r2SCAN run on P at the (21-31) twin interface of hcp Ru, most open Ru substitutional site, solute coverage 1/0.93 nm⁻² (remark: this method missed its lab check) finished: segregation energy relative to a substitutional site in bulk Ru (negative = favorable segregation) = -1.26 eV